crystal, symmetry, system, functional, remark, result
Zr2VMo3, R-3m, "(10-11) surface plane, Zr termination above Mo", r²SCAN, -, work function 3.37 eV
lisiguangite (BiCuPtS3), -, "(010) surface plane, BiCuPtS3 termination above BiCuPtS3, from the bulk band edges", HSE, -, ionization energy 5.68 eV
Sm2CoScO6, P21/c, magnesium-on-scandium substitution (Mg_Sc), r2SCAN with HSE06 band edges, further charges may be stable, unpaired electrons (charge 0) 1; unpaired electrons (charge -1) 0.00
c-silicon, -, fluorine–tin defect pair (F_i–Sn_Si), r²SCAN, -, transition level above valence band (+1/-1) 0.45 eV
titanium disulfide, R-3m, "interstitial sulfur (S_i), in the growth that favours it most", r2SCAN+rVV10 with HSE06 band edges, -, formation energy with Fermi level at valence band top (charge +2) 0.67 eV; formation energy with Fermi level at valence band top (charge 0) 1.42 eV
Ag2VO(P2O7), P21/c, "(010) surface plane, O termination above Ag, from the bulk band edges", HSE, -, ionization energy 7.22 eV
4H-silicon carbide, -, fluorine–boron defect pair (F_C–B_Si), r²SCAN, -, metastable transition level above valence band (+2/+1) 1.31 eV; metastable transition level above valence band (+1/0) 1.39 eV
Y2IrO6, P21/c, "(10-2) surface plane, O termination above O and Y, from the bulk band edges", HSE, -, electron affinity 5.50 eV
β-Ga2O3, C2/m, Ti on Ga's site next to interstitial O, r²SCAN, -, binding energy (positive if they attract) (Ti_Ga(+1) + O_i(+1) → Ti_Ga–O_i(+2)) -0.43 eV; binding energy (positive if they attract) (Ti_Ga(+1) + O_i(0) → Ti_Ga–O_i(+1)) 0.37 eV; binding energy (positive if they attract) (Ti_Ga(+1) + O_i(-2) → Ti_Ga–O_i(-1)) 1.96 eV
Sr5In3, I4/mcm, "(101) surface plane, half a layer of Sr termination above Sr and In", r²SCAN, -, surface energy 0.58 J/m2
silver gallium sulfide, Pna21, cobalt-on-gallium substitution (Co_Ga), r2SCAN with HSE06 band edges, -, transition level above valence band (+1/0) 0.24 eV; transition level below conduction band (+1/0) 2.15 eV; transition level above valence band (0/-1) 0.96 eV; transition level below conduction band (0/-1) 1.42 eV
Ba2EuReO6, Fm-3m, "(100) surface plane, half a layer of Ba termination above O", r²SCAN, -, surface energy 1.06 J/m2
alpha-magnesium bismuthide, -, "terbium-on-magnesium substitution (Tb_Mg), site 1a at 0 0 0, in the growth that favours it most", r2SCAN+rVV10 with HSE06 band edges, further charges may be stable, formation energy with Fermi level at valence band top (charge +1) -0.07 eV
Ba4In2Te2S5, P4/mbm, "(101) surface, ending in half a plane of S over S and BaInS, from the bulk band edges", r2SCAN+rVV10, -, electron affinity 2.92 eV
In4Te3, Pnnm, "(010) surface, ending in Te over In, In and Te, from the bulk band edges", HSE, -, electron affinity 4.06 eV
monoclinic hafnium oxide, -, silicon–scandium defect pair (Si_Hf–Sc_Hf), HSE, the host may rearrange around Sc_Hf(+1), binding energy (positive if they attract) (Sc_Hf(+1) + Si_Hf(+1) → Sc_Hf–Si_Hf(+2)) 0.42 eV
MgSiAsP, I212121, oxygen-on-phosphorus substitution (O_P), r2SCAN with HSE06 band edges, -, transition level above valence band (+1/0) 0.96 eV; transition level below conduction band (+1/0) 0.93 eV; transition level above valence band (0/-1) 1.20 eV; transition level below conduction band (0/-1) 0.69 eV
(Ga0.75As0.25)2O3, C2/m, random solid solution, r²SCAN, "The cell didn't keep the structure that is given, since its atoms moved up to 1.1 Å from their sites, so its values are those of a distorted form", formation energy -1.75 eV/atom
titanium phosphide, P63/mmc, -, r²SCAN, -, calculated band gap 0.00 eV
rock-salt MgSe, Fm-3m, interstitial Se, r2SCAN with HSE06 band edges, -, zero phonon line (electron capture at charge +1) 1.74 eV; relaxation energy (electron capture at charge +1) 0.47 eV; emission peak if radiative (electron capture at charge +1) 1.27 eV; emission width at 300 K (electron capture at charge +1) 0.39 eV
ZnBe3Se4, P-43m, "beryllium vacancy defect (Vac_Be), in the growth that favours it most", r2SCAN with HSE06 band edges, -, formation energy with Fermi level at valence band top (charge +2) 1.95 eV; formation energy with Fermi level at valence band top (charge -1) 2.57 eV; formation energy with Fermi level at valence band top (charge -2) 3.81 eV
α-magnesium pyrovanadate, P21/c, interstitial magnesium (Mg_i), r2SCAN with HSE06 band edges, further charges may be stable, zero phonon line (hole capture at charge +1) 2.70 eV; relaxation energy (hole capture at charge +1) 1.02 eV; mean phonon energy (hole capture at charge +1) 79 meV; lower bound on the Huang Rhys factor (hole capture at charge +1) 12.9; classical barrier to nonradiative capture (hole capture at charge +1) 0.69 eV; emission peak if radiative (hole capture at charge +1) 1.68 eV
Cu6SnWSe8, F-43m, "(110) surface, ending in half a plane of Cu4Se4 over Cu2SnWSe4, from the bulk band edges", r²SCAN, -, electron affinity 4.55 eV
silver metaphosphate, P21/c, europium-on-silver substitution (Eu_Ag), r2SCAN with HSE06 band edges, further charges may be stable, zero phonon line (electron capture at charge +2) 2.58 eV; relaxation energy (electron capture at charge +2) 0.53 eV; mean phonon energy (electron capture at charge +2) 54 meV; classical barrier to nonradiative capture (electron capture at charge +2) 1.96 eV; emission peak if radiative (electron capture at charge +2) 2.04 eV; emission width at 300 K (electron capture at charge +2) 0.45 eV
calcium metagermanate wollastonite, P-1, interstitial oxygen (O_i), r2SCAN with HSE06 band edges, -, unpaired electrons (charge +2) 0.00; unpaired electrons (charge +1) 1; unpaired electrons (charge 0) 0.00; unpaired electrons (charge -2) 0.00
KCdGeAs2, P-1, "(110) surface plane, Cd termination above As, from the bulk band edges", r2SCAN+rVV10, -, electron affinity 2.88 eV
anti-La2O3-type Mg3Sb2, -, carbon-on-antimony substitution (C_Sb), HSE, -, transition level above valence band (0/-1) 0.00 eV; transition level below conduction band (0/-1) 0.62 eV
Sr2ZnP2, Cmc21, "phosphorus on the zinc site (P_Zn), in the growth that favours it most", r2SCAN+rVV10 with HSE06 band edges, further charges may be stable, formation energy with Fermi level at valence band top (charge -3) 5.23 eV
zircon (ZrSiO4), -, nitrogen–nitrogen defect pair (N_O–N_O), r²SCAN, -, "lowest energy found relative to the nearest pair (charge -2, 3.38 Å apart) -0.13 eV; lowest energy found relative to the nearest pair (charge -2, 4.06 Å apart) 0.06 eV; lowest energy found relative to the nearest pair (charge -2, 4.16 Å apart) -0.14 eV; lowest energy found relative to the nearest pair (charge -2, 4.21 Å apart) 0.06 eV; lowest energy found relative to the nearest pair (charge -2, 4.55 Å apart) -0.13 eV; lowest energy found relative to the nearest pair (charge -2, 4.92 Å apart) -0.13 eV"
CrCoP, Pnma, "neutral cobalt vacancy defect (Vac_Co), Co-rich", r²SCAN, -, formation energy 0.94 eV
rutile MgF2, P42/mnm, Zn on Mg's site, r2SCAN with HSE06 band edges, further charges may be stable, zero phonon line (electron capture at charge +1) 7.34 eV; relaxation energy (electron capture at charge +1) 1.76 eV; mean phonon energy (electron capture at charge +1) 67 meV; lower bound on the Huang Rhys factor (electron capture at charge +1) 26.4; classical barrier to nonradiative capture (electron capture at charge +1) 4.42 eV; emission peak if radiative (electron capture at charge +1) 5.58 eV
Ba2CaPd3O6, Fmmm, "calcium on the barium site (Ca_Ba), site 8f at 0.25 0.25 0.25, in the growth that favours it most", r2SCAN with HSE06 band edges, further charges may be stable, formation energy with Fermi level in mid gap 1.01 eV